Calculated properties

1. tetragonal (P42/nmc) phase of ZrO2 doped with Mg on 3.12% of cation sites, with 1.56% of the O sites vacant for charge compensation, Zr31MgO63 SQS supercell, one configuration, matched to the polar phase's (111) plane at +3% biaxial strain, own lowest-energy orientation: r2SCAN+rVV10 (remark: the tetragonal cell is distorted, and is tetragonal only on average) mean Bader charge on Mg atoms 1.76 e, mean Bader charge on Zr atoms 2.69 e, mean Bader charge on O atoms -1.35 e
2. tetragonal (P42/nmc) Hf0.5Zr0.5O2 with Mg on 3.12% of the cation sites and compensating vacancies on 1.56% of the O sites, clamped to the polar phase's (111) plane at +1% biaxial strain, in its own lowest orientation, one quasi-random Zr16Hf15MgO63 cell: r2SCAN+rVV10 (remark: the tetragonal cell is distorted, and is tetragonal only on average) mean Bader charge on Mg atoms 1.77 e, mean Bader charge on Hf atoms 2.73 e, mean Bader charge on Zr atoms 2.69 e, mean Bader charge on O atoms -1.36 e
3. monoclinic P21/c Hf0.5Zr0.5O2 with 6.25% cation-site Mg doping and 3.12% of O sites vacant for charge compensation, Hf15Zr15Mg2O62 SQS supercell, one configuration, matched to the polar phase's (111) plane at 0% biaxial strain, own lowest-energy orientation: r2SCAN+rVV10 (remark: the monoclinic phase is strongly distorted) mean Bader charge on Mg atoms 1.77 e, mean Bader charge on Hf atoms 2.72 e, mean Bader charge on Zr atoms 2.69 e, mean Bader charge on O atoms -1.37 e
4. polar orthorhombic (Pca21) HfO2 with Mg on 3.12% of the cation sites and compensating vacancies on 1.56% of the O sites, (001) film at +1% biaxial strain, one quasi-random Hf31MgO63 cell: r2SCAN+rVV10 mean Bader charge on Mg atoms 1.77 e, mean Bader charge on Hf atoms 2.73 e, mean Bader charge on O atoms -1.37 e
5. polar orthorhombic (Pca21) Hf0.5Zr0.5O2 with Mg on 3.12% of the cation sites and compensating vacancies on 1.56% of the O sites, 0 GPa, Zr16Hf15MgO63 quasirandom supercell, single configuration: r2SCAN+rVV10 mean Bader charge on Mg atoms 1.77 e, mean Bader charge on Hf atoms 2.73 e, mean Bader charge on Zr atoms 2.69 e, mean Bader charge on O atoms -1.36 e
6. monoclinic (P21/c) ZrO2 with Mg on 3.12% of the cation sites and Mo on 3.12% of the cation sites, stress-free, one quasi-random Zr30MgMoO64 cell: r2SCAN+rVV10 mean Bader charge on Mg atoms 1.78 e, mean Bader charge on Zr atoms 2.68 e, mean Bader charge on Mo atoms 2.84 e, mean Bader charge on O atoms -1.33 e